{"compound": "La2Cu4Ge3As", "space_group": "P4mm", "system": "Zn substituting for Ge (site 1 of 3), 1 in 9", "method": "HSEsol", "density of states within about 0.4 eV of the Fermi level [states/eV per atom]": 0.223}
{"compound": "SnGe2", "space_group": "Cmcm, #63", "method": "MS0", "density of states within about 0.4 eV of the Fermi level [states/eV per atom]": 0.178}
{"compound": "AlPtU", "space_group": "P-62m, #189", "system": "neutral vacant Pt site (VPt) (next to 6 Al and 3 U), supercell of 27 atoms", "method": "DFT-HSE06", "density of states within about 0.4 eV of the Fermi level [states/eV per atom]": 0.470, "spin polarisation near the Fermi level [%]": 9.11, "net spin moment of the cell [μB]": 21.3, "largest spin moment on one atom [μB]": 2.078}
{"compound": "VWO4", "space_group": "P-42_1m, #113", "system": "Nb at the W position (Nb_{W}), 25% Nb doping", "method": "DFT-r2SCAN", "density of states within about 0.4 eV of the Fermi level [states/eV per atom]": 0.296, "spin polarisation near the Fermi level [%]": 70.72, "largest spin moment on one atom [μB]": 1.859}
{"compound": "Sc3InC", "space_group": "R-3m", "system": "B substituting for C, 1 in 7", "method": "DFT-PBEsol", "density of states within about 0.4 eV of the Fermi level [states/eV per atom]": 0.560}
{"compound": "Sn4S3SeTe4", "space_group": "P3m1, #156", "system": "neutral Se on the S site (SeS) (site 3 of 3), supercell of 36 atoms", "method": "DFT (LDA)", "density of states within about 0.4 eV of the Fermi level [states/eV per atom]": 0.352}
{"compound": "InAg2", "space_group": "P-6m2, #187", "system": "Al at the In position (AlIn) (site 1 of 3), sublattice concentration 1/16", "method": "r²SCAN+SOC", "remark": "doubtful", "density of states within about 0.4 eV of the Fermi level [states/eV per atom]": 0.244}
{"compound": "Ni8HfY3", "space_group": "R3m, #160", "system": "neutral vacant Y site (VY) (next to 3 Hf, 12 Ni and 1 Y), supercell of 36 atoms", "method": "r²SCAN+rVV10", "density of states within about 0.4 eV of the Fermi level [states/eV per atom]": 0.746}
{"compound": "Co8N", "space_group": "Fm-3m, #225", "system": "P at the N position (PN), sublattice concentration 1/4", "method": "r²SCAN+rVV10", "density of states within about 0.4 eV of the Fermi level [states/eV per atom]": 0.871, "spin polarisation near the Fermi level [%]": -67.31, "net spin moment of the cell [μB]": 54.23, "largest spin moment on one atom [μB]": 2.108}
{"compound": "SnZn2AuSr", "space_group": "I4mm, #107", "system": "Ge at the Sn position (GeSn), 20% Ge doping", "method": "DFT-HSE06", "density of states within about 0.4 eV of the Fermi level [states/eV per atom]": 0.292}
{"compound": "SnAg2La", "space_group": "P6_3/mmc, #194", "system": "Pb at the Sn position (PbSn), sublattice concentration 1/8", "method": "DFT-PBEsol", "density of states within about 0.4 eV of the Fermi level [states/eV per atom]": 0.616}
{"compound": "Ca2Pt3CuGa4", "space_group": "P-4m2", "system": "neutral Ga-on-Pt antisite (4-fold site), 30-atom cell", "method": "DFT-PBEsol", "density of states within about 0.4 eV of the Fermi level [states/eV per atom]": 0.447}
{"compound": "MgLaCu", "space_group": "P-62m", "system": "neutral La vacancy, 27-atom cell", "method": "DFT-PBEsol", "density of states within about 0.4 eV of the Fermi level [states/eV per atom]": 0.871}
{"compound": "IrAg2CaF8", "space_group": "P2/m, #10", "method": "DFT-r2SCAN", "density of states within about 0.4 eV of the Fermi level [states/eV per atom]": 0.352, "spin polarisation near the Fermi level [%]": -49.95, "largest spin moment on one atom [μB]": 0.431}
{"compound": "manganese aluminum", "space_group": "Pm-3m, #221", "system": "Pt at the Al position (PtAl), sublattice concentration 1/16", "method": "DFT-PBEsol", "density of states within about 0.4 eV of the Fermi level [states/eV per atom]": 1.044, "spin polarisation near the Fermi level [%]": -64.97, "net spin moment of the cell [μB]": 30.38, "largest spin moment on one atom [μB]": 1.886}
{"compound": "NbSe2", "space_group": "P63/mmc", "system": "Br substituting for Se (site 2 of 2), 1 in 32", "method": "HSE06+D3(BJ)", "remark": "doubtful: the cells may differ in a second way, such as a distortion that only some of them made, so their differences needn't come from the stated change", "density of states within about 0.4 eV of the Fermi level [states/eV per atom]": 0.403}
{"compound": "In2Al2N3As", "space_group": "Pm", "system": "neutral Al vacancy (site 3 of 4), 32-atom cell", "method": "DFT-r2SCAN", "remark": "doubtful", "density of states within about 0.4 eV of the Fermi level [states/eV per atom]": 0.180}
{"compound": "Cd4SnSeTe4", "space_group": "Fmmm, #69", "method": "r²SCAN-L", "density of states within about 0.4 eV of the Fermi level [states/eV per atom]": 0.240}
{"compound": "Ni2La3N3P2", "space_group": "I4/mmm, #139", "system": "neutral vacant N site (VN) (next to 6 La), supercell of 50 atoms", "method": "r²SCAN+rVV10", "density of states within about 0.4 eV of the Fermi level [states/eV per atom]": 0.271, "spin polarisation near the Fermi level [%]": -3.56, "net spin moment of the cell [μB]": 0.991, "largest spin moment on one atom [μB]": 0.034}
{"compound": "Au3Ni8Sc", "space_group": "R3m, #160", "system": "neutral vacant Ni site (VNi) (site 2 of 4), supercell of 36 atoms", "method": "DFT-PBEsol", "density of states within about 0.4 eV of the Fermi level [states/eV per atom]": 1.181}
{"compound": "Sc4CN", "space_group": "C2/m", "system": "neutral Sc vacancy (next to 2 C and 1 N), 36-atom cell", "method": "DFT-PBEsol", "density of states within about 0.4 eV of the Fermi level [states/eV per atom]": 0.747}
{"compound": "CrB-type scandium monosilicide", "system": "Au at the Sc position (AuSc), sublattice concentration 1/14", "method": "MS0", "density of states within about 0.4 eV of the Fermi level [states/eV per atom]": 0.462}
{"compound": "Sr2Rh4ZnGa3", "space_group": "C222", "method": "vdW-DF2", "density of states within about 0.4 eV of the Fermi level [states/eV per atom]": 0.361}
{"compound": "Co5Fe2Ge", "space_group": "Pbam, #55", "method": "DFT-PBEsol", "remark": "doubtful: it relaxed to a cell whose proportions differ from the given one's by over 8%", "density of states within about 0.4 eV of the Fermi level [states/eV per atom]": 0.993, "spin polarisation near the Fermi level [%]": -13.14, "largest spin moment on one atom [μB]": 2.563}